Relaxed structures from a DFT study of Sn on Ga's site in Ga7AlAs8 (F-43m)

They can include metastable forms and reference structures, such as a clean host or a free molecule. Learned potentials proposed many of the starting structures, and made any amorphous part.

A periodic cell (Al4As32Ga27Sn, charge +1), relaxed in r2SCAN:
64
Lattice="0 11.3396 0 -11.3396 0 0 0 0 11.3396" pbc="T T T"
Ga -8.456 2.87 0.014
Ga -2.861 8.464 0.025
As -7.073 1.414 1.409
As -9.912 4.253 1.41
As -4.253 4.252 1.414
As -7.073 7.074 1.415
As -1.415 7.068 1.414
As -4.257 9.912 1.414
As -1.493 1.483 1.493
As -9.841 9.83 1.493
Ga -5.663 2.832 2.83
Ga -8.495 5.664 2.831
Ga -2.836 5.663 2.836
Ga -5.661 8.489 2.836
Ga -8.467 0.021 2.858
Ga -11.305 2.858 2.859
Ga -0.026 8.464 2.861
Ga -2.863 11.3 2.862
As -7.078 4.248 4.241
As -9.921 1.404 4.259
As -4.256 1.414 4.255
As -1.415 4.252 4.252
As -9.912 7.073 4.254
As -4.255 7.069 4.255
As -7.073 9.91 4.251
As -1.415 9.911 4.256
Ga -8.494 2.833 5.652
Ga -2.831 2.832 5.663
Ga -11.335 5.664 5.662
Al -5.67 5.656 5.668
Ga -8.494 8.496 5.663
Ga -2.837 8.489 5.66
Ga -5.663 11.33 5.663
Al 0.001 11.328 5.666
As -7.067 1.425 7.067
As -1.41 1.414 7.072
As -4.241 4.249 7.077
As -9.901 4.26 7.067
As -7.077 7.083 7.077
As -1.415 7.074 7.073
As -9.913 9.916 7.071
As -4.251 9.91 7.073
Ga -2.859 0.021 8.466
Ga -5.652 2.834 8.493
Ga -0.016 2.87 8.455
Ga -8.494 5.674 8.493
Ga -2.832 5.665 8.494
Ga -11.304 8.465 8.466
Ga -5.664 8.496 8.493
Ga -8.456 11.309 8.456
As -9.817 1.507 9.816
As -1.494 9.831 9.84
As -4.259 1.404 9.921
As -7.067 4.26 9.901
As -1.411 4.253 9.911
As -9.923 7.066 9.922
As -4.254 7.074 9.912
As -7.072 9.916 9.913
Sn -11.323 0.007 11.323
Ga -2.86 2.858 11.305
Ga -5.662 5.664 11.334
Al 0.001 5.657 11.338
Ga -8.466 8.465 11.304
Al -5.667 11.328 11.338

A periodic cell (Al4As32Ga27Sn, charge -1), relaxed in r2SCAN with forces of up to 0.13 eV/Å left:
64
Lattice="0 11.3396 0 -11.3396 0 0 0 0 11.3396" pbc="T T T"
Ga -5.633 5.626 0
Al -0.004 5.669 0.003
Ga -2.901 8.488 0.029
Al -5.683 11.336 0.014
Ga -2.78 2.784 0.053
Ga -8.486 2.906 0.053
Ga -8.458 8.473 0.054
As -1.274 1.309 1.273
As -7.099 1.425 1.443
As -4.225 4.234 1.424
As -7.027 7.037 1.428
As -1.423 7.101 1.423
As -4.259 9.949 1.445
As -9.932 4.282 1.453
As -9.794 9.835 1.641
Ga -2.768 0.091 2.769
Ga -5.666 2.848 2.842
Ga -0.053 2.783 2.779
Ga -2.844 5.68 2.842
Ga -5.662 8.508 2.842
Ga -8.482 0.052 2.946
Ga -8.499 5.682 2.851
Ga -0.029 8.489 2.9
As -4.234 1.43 4.234
As -1.425 4.234 4.223
As -9.952 1.451 4.295
As -7.088 4.261 4.263
As -9.923 7.074 4.278
As -4.268 7.087 4.269
As -7.071 9.926 4.278
As -1.444 9.949 4.26
Ga -5.637 0.001 5.635
Ga 0.001 5.626 5.631
Ga -2.843 2.849 5.665
Ga -8.505 2.851 5.679
Al -5.688 5.68 5.688
Ga -8.514 8.516 5.68
Ga -2.843 8.509 5.662
Al -0.015 11.336 5.684
As -7.045 1.425 7.045
As -1.428 7.035 7.025
As -1.445 1.426 7.099
As -9.924 4.269 7.084
As -4.264 4.262 7.088
As -7.109 7.088 7.107
As -9.933 9.934 7.091
As -4.279 9.927 7.07
Ga -8.481 0.06 8.481
Ga -2.947 0.052 8.482
Ga -5.68 2.851 8.505
Ga -0.052 2.905 8.485
Ga -8.539 5.681 8.538
Ga -2.852 5.682 8.499
Ga -5.681 8.515 8.513
Ga -0.056 8.471 8.456
As -1.642 9.834 9.794
As -9.854 1.617 9.855
As -7.085 4.269 9.924
As -1.454 4.281 9.93
As -9.945 7.109 9.945
As -4.279 7.074 9.923
As -7.09 9.934 9.931
As -4.295 1.452 9.952
Sn -10.612 10.578 10.611

A periodic cell (Al4As32Ga27Sn, charge +1), relaxed in r2SCAN:
64
Lattice="0 11.3396 0 -11.3396 0 0 0 0 11.3396" pbc="T T T"
As -1.512 1.342 1.339
As -9.829 4.357 1.313
As -7.086 1.427 1.409
As -4.264 4.26 1.409
As -7.081 7.11 1.4
As -1.423 7.105 1.41
As -9.926 9.923 1.41
As -4.263 9.923 1.404
Ga -5.676 2.843 2.826
Sn -11.335 2.852 2.818
Ga -2.874 5.716 2.805
Ga -5.67 8.514 2.83
Ga -0.006 8.514 2.827
Ga -8.481 11.322 2.806
Ga -8.471 5.718 2.851
Ga -2.88 11.312 2.862
As -7.087 4.261 4.243
As -9.933 7.098 4.247
As -7.09 9.92 4.248
As -1.429 9.916 4.245
As -9.868 1.338 4.332
As -4.28 1.417 4.253
As -1.513 4.33 4.328
As -4.276 7.094 4.256
Ga -2.88 2.808 5.697
Ga -8.481 2.863 5.687
Ga -11.327 5.706 5.695
Al -5.683 5.675 5.671
Ga -8.51 8.511 5.665
Ga -2.85 8.507 5.664
Ga -5.684 11.336 5.673
Al -0.046 11.309 5.7
As -7.09 1.422 7.09
As -1.429 1.424 7.093
As -9.925 4.26 7.087
As -4.264 4.266 7.087
As -7.092 7.1 7.078
As -1.43 7.103 7.089
As -9.923 9.925 7.084
As -4.258 9.927 7.083
Ga -8.511 0.004 8.498
Ga -2.85 0.006 8.502
Ga -5.67 2.84 8.496
Ga -0.005 2.843 8.495
Ga -8.507 5.689 8.493
Ga -2.845 5.681 8.499
Ga -5.677 8.512 8.497
Ga -0.003 8.513 8.496
As -9.933 1.422 9.911
As -4.276 1.413 9.916
As -7.082 4.27 9.899
As -1.423 4.26 9.904
As -9.926 7.099 9.91
As -4.263 7.094 9.915
As -7.092 9.931 9.909
As -1.43 9.921 9.906
Ga -8.471 2.818 11.29
Ga -2.874 2.865 11.294
Ga -5.675 5.68 11.329
Al -0.034 5.709 11.3
Ga -8.507 8.516 11.321
Ga -2.845 8.511 11.328
Ga -11.327 11.315 11.304
Al -5.683 11.338 11.334

A periodic cell (Al4As32Ga27Sn, charge -1), relaxed in r2SCAN:
64
Lattice="0 11.3396 0 -11.3396 0 0 0 0 11.3396" pbc="T T T"
Ga -5.655 5.654 0.015
Ga -2.817 8.505 0.013
Al -5.678 11.312 0.009
Al -0.004 5.608 0.062
As -1.502 1.23 1.295
As -7.065 1.369 1.449
As -4.223 4.244 1.426
As -9.651 4.319 1.351
As -7.061 7.106 1.416
As -1.419 7.093 1.444
As -9.882 9.914 1.445
As -4.257 9.91 1.418
Sn -0.694 3.577 2.093
Ga -5.665 2.841 2.829
Ga -5.697 8.55 2.839
Ga 0.001 8.515 2.836
Ga -8.576 0.071 2.926
Ga -8.401 5.693 2.894
Ga -2.887 5.737 2.902
Ga -2.842 11.288 2.867
As -10.075 1.559 4.11
As -4.244 1.411 4.258
As -7.065 4.221 4.302
As -9.908 7.083 4.26
As -4.322 7.141 4.287
As -7.107 9.946 4.256
As -1.383 9.93 4.283
As -1.502 4.375 4.44
Al -11.245 0.056 5.614
Ga -8.577 2.743 5.598
Ga -2.842 2.803 5.72
Ga -11.289 5.698 5.749
Al -5.677 5.66 5.697
Ga -8.497 8.511 5.68
Ga -2.828 8.513 5.668
Ga -5.671 11.334 5.676
As -7.107 1.415 7.063
As -1.383 1.387 7.079
As -9.883 4.225 7.095
As -4.257 4.251 7.098
As -7.094 7.078 7.106
As -1.41 7.105 7.104
As -9.922 9.927 7.083
As -4.245 9.917 7.093
Ga -2.828 0.002 8.495
Ga -5.696 2.831 8.46
Ga 0.001 2.834 8.495
Ga -8.519 5.672 8.53
Ga -2.816 5.656 8.504
Ga -11.327 8.508 8.501
Ga -5.665 8.498 8.511
Ga -8.496 11.329 8.499
As -9.908 1.41 9.926
As -4.322 1.382 9.868
As -1.419 4.226 9.918
As -7.061 4.254 9.903
As -9.968 7.066 9.944
As -4.238 7.079 9.93
As -7.094 9.903 9.931
As -1.41 9.906 9.904
Ga -8.402 2.776 11.316
Ga -2.887 2.767 11.273
Ga -8.519 8.478 11.338
Ga -11.289 11.26 11.312

A periodic cell (Al8As64Ga55Sn, charge +1), relaxed in r2SCAN:
128
Lattice="-11.3396 0 11.3396 0 11.3396 11.3396 -11.3396 11.3396 0" pbc="T T T"
Sn -0.002 -0.001 0.002
As -4.262 4.261 1.426
As -7.074 7.073 1.425
As -1.502 1.502 1.502
As -9.838 9.837 1.498
As -4.263 1.424 4.262
As -7.086 4.252 4.254
As -1.426 4.262 4.262
As -9.915 7.075 4.264
As -4.255 7.083 4.255
As -12.757 9.922 4.264
As -7.076 9.913 4.263
As -9.922 12.755 4.266
Al -5.67 5.667 5.67
Ga -8.506 8.505 5.68
Al -11.339 11.338 5.681
Ga -14.172 14.171 5.68
As -7.075 1.423 7.075
As -9.915 4.262 7.077
As -4.254 4.252 7.086
As -12.758 7.086 7.087
As -7.084 7.084 7.084
As -1.425 7.074 7.074
As -15.592 9.92 7.088
As -9.923 9.922 7.091
As -4.263 9.913 7.076
As -12.754 12.754 7.09
As -7.088 12.758 7.087
As -9.92 15.59 7.089
Ga -8.507 5.679 8.506
Ga -11.341 8.505 8.505
Ga -5.68 8.505 8.506
Ga -14.174 11.338 8.505
Ga -8.506 11.34 8.505
Ga -16.999 14.171 8.506
Ga -11.339 14.173 8.506
Ga -14.173 16.998 8.506
As -9.84 1.496 9.841
As -1.498 9.837 9.838
As -12.756 4.264 9.922
As -7.077 4.262 9.914
As -15.592 7.086 9.922
As -9.924 7.091 9.923
As -4.264 7.075 9.915
As -18.415 9.924 9.923
As -12.757 9.922 9.922
As -7.091 9.923 9.923
As -15.588 12.756 9.924
As -9.923 12.756 9.923
As -4.266 12.756 9.922
As -12.756 15.588 9.923
As -7.089 15.591 9.92
As -9.924 18.413 9.924
Al -11.339 5.681 11.338
Ga -14.174 8.505 11.338
Ga -8.505 8.505 11.341
Al -16.998 11.339 11.339
Ga -11.339 11.338 11.339
Al -5.681 11.338 11.339
Ga -14.173 14.173 11.341
Ga -8.506 14.173 11.339
Ga -17.009 17.008 11.347
Al -11.34 16.997 11.34
Ga -19.808 14.21 11.366
Ga -14.212 19.807 11.366
As -9.923 4.264 12.755
As -12.755 7.09 12.754
As -7.088 7.086 12.758
As -15.588 9.923 12.756
As -9.922 9.922 12.757
As -4.264 9.922 12.756
As -18.415 12.755 12.755
As -12.756 12.755 12.756
As -7.09 12.754 12.754
As -15.592 15.59 12.759
As -9.923 15.588 12.756
As -12.756 18.415 12.756
Ga -14.172 5.68 14.172
Ga -16.998 8.505 14.172
Ga -11.339 8.505 14.174
Ga -14.174 11.34 14.173
Ga -8.505 11.338 14.173
Ga -19.807 11.365 14.212
Ga -22.65 14.211 14.211
Ga -17.007 14.179 14.181
Ga -11.341 14.173 14.173
Ga -5.68 14.171 14.172
Ga -19.839 17.012 14.18
Ga -14.18 17.007 14.18
Ga -8.506 16.998 14.173
Ga -17.013 19.838 14.179
Ga -11.366 19.807 14.212
Ga -14.211 22.651 14.21
As -9.922 7.087 15.592
As -12.756 9.924 15.588
As -7.088 9.92 15.592
As -15.593 12.757 15.592
As -9.924 12.756 15.588
As -18.424 15.596 15.593
As -12.759 15.591 15.591
As -15.594 18.425 15.594
Ga -14.172 8.505 16.998
Ga -17.009 11.346 17.01
Al -11.34 11.34 16.997
Ga -19.837 14.181 17.012
Ga -14.182 14.18 17.006
Ga -8.506 14.171 16.999
Ga -22.671 17.006 17.008
Al -17.009 17.011 17.008
Ga -11.347 17.007 17.01
Ga -19.84 19.838 17.006
Ga -14.18 19.838 17.013
Ga -17.008 22.67 17.008
As -9.924 9.924 18.414
As -12.756 12.756 18.414
As -15.594 15.596 18.423
As -18.424 18.426 18.423
Ga -14.211 11.366 19.807
Ga -17.012 14.181 19.837
Ga -11.366 14.209 19.808
Ga -19.838 17.008 19.838
Ga -14.181 17.012 19.839
Ga -22.651 19.805 19.804
Ga -17.007 19.838 19.84
Ga -19.807 22.651 19.806
Ga -14.211 14.211 22.65
Ga -17.008 17.006 22.671
Ga -19.805 19.804 22.651

A periodic cell (Al4As32Ga27Sn, charge +1), relaxed in HSE06 with forces of up to 0.11 eV/Å left:
64
Lattice="0 11.3396 0 -11.3396 0 0 0 0 11.3396" pbc="T T T"
Ga -8.46 2.866 0.013
Ga -2.858 8.468 0.023
As -7.074 1.41 1.409
As -9.915 4.252 1.408
As -4.251 4.251 1.413
As -7.074 7.074 1.412
As -1.413 7.069 1.413
As -4.257 9.913 1.412
As -1.483 1.476 1.482
As -9.852 9.845 1.482
Ga -5.663 2.832 2.829
Ga -8.495 5.663 2.829
Ga -2.837 5.664 2.836
Ga -5.663 8.49 2.835
Ga -8.469 0.018 2.858
Ga -11.306 2.856 2.858
Ga -0.024 8.468 2.857
Ga -2.858 11.302 2.858
As -4.25 1.415 4.249
As -7.079 4.248 4.244
As -9.913 7.074 4.249
As -9.921 1.404 4.258
As -1.414 4.252 4.25
As -4.255 7.072 4.255
As -7.073 9.913 4.252
As -1.413 9.913 4.257
Ga -8.494 2.831 5.656
Ga -2.83 2.832 5.662
Ga -11.335 5.665 5.659
Al -5.67 5.658 5.669
Ga -8.495 8.495 5.661
Ga -2.836 8.49 5.663
Al -11.336 11.328 5.667
Ga -5.66 11.333 5.659
As -7.067 1.418 7.067
As -1.409 1.41 7.073
As -4.244 4.248 7.078
As -9.907 4.259 7.066
As -7.078 7.083 7.078
As -1.412 7.074 7.073
As -9.914 9.916 7.074
As -4.253 9.914 7.072
Ga -2.859 0.018 8.469
Ga -5.656 2.831 8.494
Ga -0.014 2.866 8.459
Ga -8.494 5.669 8.493
Ga -2.829 5.663 8.494
Ga -11.308 8.468 8.47
Ga -5.661 8.496 8.494
Ga -8.462 11.313 8.461
As -9.834 1.495 9.834
As -4.259 1.404 9.92
As -7.066 4.259 9.906
As -1.409 4.252 9.915
As -9.92 7.068 9.92
As -4.25 7.074 9.913
As -1.482 9.845 9.852
As -7.075 9.916 9.913
Sn -11.322 0.002 11.322
Ga -2.859 2.856 11.306
Al -11.337 5.659 11.336
Ga -5.66 5.665 11.335
Ga -8.47 8.468 11.307
Al -5.668 11.328 11.335

A periodic cell (Al4As32Ga27Sn, net moment 1 μB), relaxed in HSE06:
64
Lattice="0 11.3396 0 -11.3396 0 0 0 0 11.3396" pbc="T T T"
Ga -8.474 2.859 0.013
Ga -5.672 5.66 -0.001
Ga -2.858 8.475 0.007
Sn -0.015 11.32 0.011
As -7.077 1.412 1.41
As -9.919 4.255 1.412
As -4.257 4.265 1.415
As -7.068 7.075 1.414
As -1.413 7.081 1.409
As -4.252 9.918 1.411
As -1.495 1.519 1.489
As -9.816 9.839 1.488
Ga -5.665 2.832 2.83
Ga -8.499 5.667 2.831
Ga -2.838 5.668 2.833
Ga -5.665 8.494 2.834
Ga -8.467 0.012 2.868
Ga -11.319 2.865 2.87
Ga -0.011 8.474 2.853
Ga -2.858 11.321 2.854
As -7.082 4.249 4.245
As -1.415 9.917 4.247
As -9.923 1.408 4.258
As -4.257 1.417 4.251
As -1.419 4.264 4.252
As -9.918 7.074 4.252
As -4.257 7.075 4.252
As -7.067 9.915 4.252
Ga -8.501 2.832 5.664
Ga -2.835 2.832 5.659
Al -5.674 5.66 5.669
Ga -0.005 5.66 5.667
Ga -8.499 8.496 5.657
Ga -2.84 8.493 5.661
Ga -5.672 11.331 5.667
Al -0.002 11.328 5.666
As -7.073 1.42 7.069
As -1.415 1.413 7.072
As -4.249 4.249 7.077
As -9.913 4.259 7.068
As -7.084 7.085 7.079
As -1.419 7.075 7.064
As -9.918 9.915 7.072
As -4.258 9.915 7.063
Ga -2.874 0.013 8.461
Ga -5.668 2.832 8.496
Ga -0.018 2.859 8.469
Ga -8.501 5.663 8.496
Ga -2.837 5.667 8.495
Ga -11.32 8.459 8.462
Ga -5.663 8.495 8.495
Ga -8.475 11.314 8.469
As -9.845 1.488 9.841
As -1.493 9.84 9.811
As -4.263 1.408 9.918
As -7.073 4.259 9.908
As -1.416 4.255 9.914
As -9.923 7.071 9.918
As -4.256 7.075 9.914
As -7.078 9.915 9.913
Ga -2.876 2.866 11.314
Al -0.002 5.661 11.337
Ga -8.467 8.458 11.315
Al -5.672 11.328 11.337

A periodic cell (Al4As32Ga27Sn, charge -1), relaxed in HSE06:
64
Lattice="0 11.3396 0 -11.3396 0 0 0 0 11.3396" pbc="T T T"
Ga -5.636 5.63 0.005
Al 0 5.665 0
Ga -2.898 8.489 0.032
Al -5.677 11.333 0.01
Ga -2.765 2.766 0.08
Ga -8.486 2.908 0.055
Ga -8.467 8.475 0.06
As -1.242 1.271 1.241
As -7.092 1.422 1.435
As -4.222 4.231 1.423
As -7.031 7.04 1.431
As -1.419 7.095 1.418
As -4.25 9.956 1.448
As -9.945 4.27 1.458
As -9.803 9.847 1.637
Ga -2.753 0.103 2.753
Ga -5.663 2.845 2.842
Ga -0.081 2.765 2.764
Ga -8.507 5.679 2.848
Ga -2.844 5.679 2.843
Ga -5.66 8.512 2.84
Ga -8.48 0.055 2.942
Ga -0.032 8.489 2.896
As -4.229 1.421 4.228
As -1.423 4.231 4.221
As -1.447 9.955 4.25
As -9.962 1.455 4.282
As -7.088 4.262 4.261
As -9.926 7.077 4.278
As -4.269 7.088 4.269
As -7.072 9.924 4.278
Ga -5.639 0.004 5.638
Ga -0.006 5.63 5.635
Ga -8.51 2.847 5.674
Ga -2.843 2.845 5.663
Al -5.69 5.68 5.689
Ga -8.524 8.524 5.684
Ga -2.84 8.512 5.658
Al -0.011 11.333 5.677
As -7.047 1.429 7.046
As -1.432 7.04 7.031
As -1.436 1.422 7.092
As -9.924 4.27 7.083
As -4.262 4.263 7.088
As -7.108 7.098 7.107
As -9.938 9.937 7.104
As -4.278 9.925 7.071
Ga -8.485 0.065 8.485
Ga -2.943 0.055 8.48
Ga -5.675 2.847 8.51
Ga -0.055 2.907 8.485
Ga -8.536 5.684 8.535
Ga -2.849 5.679 8.507
Ga -5.684 8.523 8.522
Ga -0.061 8.474 8.467
As -1.638 9.846 9.803
As -9.86 1.619 9.861
As -7.084 4.27 9.923
As -1.458 4.27 9.944
As -9.944 7.112 9.943
As -4.279 7.077 9.925
As -7.103 9.937 9.938
As -4.282 1.455 9.962
Sn -10.611 10.581 10.61

A periodic cell (Al4As32Ga27Sn, charge +1), relaxed in DD-RSH-CAM with forces of up to 0.13 eV/Å left:
64
Lattice="0 11.3396 0 -11.3396 0 0 0 0 11.3396" pbc="T T T"
Ga -8.46 2.865 0.013
Ga -2.857 8.469 0.023
As -7.072 1.408 1.406
As -9.917 4.254 1.405
As -4.25 4.251 1.413
As -7.075 7.075 1.411
As -1.41 7.067 1.41
As -4.259 9.916 1.41
As -1.48 1.472 1.48
As -9.856 9.847 1.479
Ga -5.662 2.831 2.829
Ga -8.495 5.664 2.829
Ga -2.836 5.663 2.836
Ga -5.664 8.49 2.835
Ga -8.471 0.018 2.856
Ga -11.307 2.854 2.856
Ga -0.024 8.468 2.857
Ga -2.858 11.302 2.857
As -4.25 1.415 4.249
As -7.076 4.25 4.245
As -1.413 4.251 4.25
As -9.913 7.075 4.249
As -9.924 1.4 4.261
As -4.258 7.069 4.258
As -7.074 9.914 4.251
As -1.411 9.915 4.259
Ga -8.495 2.831 5.656
Ga -2.83 2.831 5.662
Ga -11.335 5.665 5.659
Al -5.67 5.656 5.67
Ga -8.495 8.496 5.66
Ga -2.836 8.49 5.663
Al -11.337 11.327 5.668
Ga -5.66 11.332 5.659
As -7.067 1.419 7.067
As -1.407 1.408 7.071
As -9.906 4.259 7.066
As -4.246 4.251 7.076
As -7.076 7.082 7.075
As -1.412 7.075 7.074
As -9.916 9.919 7.072
As -4.251 9.914 7.073
Ga -2.857 0.018 8.471
Ga -5.656 2.831 8.494
Ga -0.014 2.865 8.46
Ga -8.495 5.67 8.494
Ga -2.829 5.664 8.495
Ga -11.308 8.47 8.471
Ga -5.661 8.496 8.495
Ga -8.462 11.313 8.462
As -9.835 1.494 9.834
As -4.261 1.4 9.924
As -7.067 4.259 9.906
As -1.406 4.254 9.916
As -9.924 7.065 9.924
As -4.25 7.075 9.913
As -1.479 9.848 9.856
As -7.072 9.919 9.915
Sn -11.319 0.004 11.319
Ga -2.857 2.854 11.306
Al -11.338 5.658 11.337
Ga -5.66 5.665 11.335
Ga -8.472 8.47 11.307
Al -5.669 11.327 11.337

A periodic cell (Al4As32Ga27Sn, charge -1), relaxed in DD-RSH-CAM:
64
Lattice="0 11.3396 0 -11.3396 0 0 0 0 11.3396" pbc="T T T"
Ga -5.631 5.625 0.004
Ga -2.898 8.49 0.037
Al -5.677 11.33 0.01
Ga -2.757 2.758 0.082
Ga -8.487 2.908 0.06
Ga -8.47 8.476 0.061
As -1.221 1.252 1.22
As -7.088 1.418 1.432
As -4.215 4.226 1.423
As -7.028 7.038 1.428
As -1.415 7.091 1.414
As -4.252 9.96 1.449
As -9.949 4.274 1.459
As -9.806 9.851 1.638
Ga -2.744 0.107 2.744
Ga -5.663 2.845 2.843
Ga -0.082 2.757 2.756
Ga -8.507 5.682 2.849
Ga -2.844 5.679 2.844
Ga -5.661 8.512 2.84
Ga -8.481 0.061 2.944
Ga -0.037 8.489 2.896
As -4.223 1.42 4.223
As -1.422 4.225 4.215
As -9.968 1.455 4.288
As -7.086 4.266 4.264
As -9.925 7.08 4.277
As -4.274 7.085 4.273
As -7.074 9.924 4.277
As -1.447 9.96 4.252
Ga -5.635 0.002 5.634
Ga -0.004 5.625 5.631
Ga -8.51 2.847 5.676
Ga -2.844 2.846 5.662
Al -5.692 5.681 5.691
Ga -8.525 8.525 5.686
Ga -2.841 8.512 5.66
Al -0.011 11.331 5.677
As -7.045 1.425 7.045
As -1.429 7.038 7.028
As -1.433 1.418 7.088
As -9.923 4.27 7.085
As -4.265 4.266 7.085
As -7.106 7.096 7.105
As -9.943 9.941 7.104
As -4.277 9.924 7.073
Ga -8.488 0.066 8.488
Ga -2.945 0.061 8.481
Ga -5.676 2.847 8.509
Ga -0.06 2.907 8.486
Ga -8.538 5.686 8.538
Ga -2.85 5.681 8.506
Ga -5.686 8.525 8.524
Ga -0.063 8.476 8.469
As -1.639 9.85 9.806
As -9.864 1.621 9.865
As -7.086 4.27 9.922
As -1.459 4.274 9.948
As -9.949 7.113 9.948
As -4.278 7.08 9.925
As -7.103 9.941 9.942
As -4.288 1.456 9.968
Sn -10.617 10.586 10.616
Al 0.001 5.663 11.338

A periodic cell (Al4As32Ga27Sn, net moment 1 μB), relaxed in DD-RSH-CAM:
64
Lattice="0 11.3396 0 -11.3396 0 0 0 0 11.3396" pbc="T T T"
Ga -8.476 2.856 0.012
Ga -5.673 5.66 -0.001
Al -0.004 5.659 -0.001
Ga -2.857 8.476 0.005
Al -5.673 11.327 -0.001
Sn -0.018 11.318 0.013
As -7.075 1.411 1.407
As -9.92 4.258 1.409
As -4.257 4.264 1.415
As -7.069 7.075 1.414
As -1.411 7.081 1.406
As -4.252 9.921 1.408
As -1.494 1.521 1.489
As -9.815 9.84 1.487
Ga -5.664 2.831 2.83
Ga -8.5 5.668 2.832
Ga -2.836 5.668 2.831
Ga -5.666 8.495 2.833
Ga -8.466 0.012 2.866
Ga -11.319 2.867 2.868
Ga -0.01 8.475 2.852
Ga -2.857 11.322 2.853
As -7.08 4.251 4.245
As -1.412 9.919 4.247
As -9.927 1.405 4.261
As -4.257 1.415 4.251
As -1.419 4.263 4.252
As -9.919 7.075 4.252
As -4.26 7.072 4.255
As -7.068 9.915 4.253
Ga -8.5 2.832 5.663
Ga -2.836 2.831 5.658
Al -5.675 5.659 5.67
Ga -0.005 5.66 5.668
Ga -8.501 8.496 5.656
Ga -2.838 8.495 5.661
Ga -5.672 11.331 5.668
Al -0.004 11.327 5.667
As -7.075 1.42 7.071
As -1.412 1.412 7.069
As -9.913 4.258 7.07
As -4.249 4.252 7.074
As -7.082 7.084 7.076
As -1.419 7.075 7.065
As -9.919 9.919 7.069
As -4.258 9.914 7.064
Ga -2.872 0.013 8.46
Ga -5.668 2.833 8.495
Ga -0.017 2.857 8.471
Ga -8.5 5.664 8.495
Ga -2.837 5.669 8.496
Ga -11.32 8.461 8.461
Ga -5.662 8.495 8.496
Ga -8.477 11.315 8.471
As -9.849 1.484 9.844
As -1.492 9.841 9.81
As -4.266 1.404 9.922
As -7.075 4.257 9.908
As -1.413 4.258 9.915
As -9.927 7.067 9.922
As -4.256 7.075 9.915
As -7.075 9.918 9.914
Ga -2.874 2.868 11.314
Ga -8.466 8.46 11.315
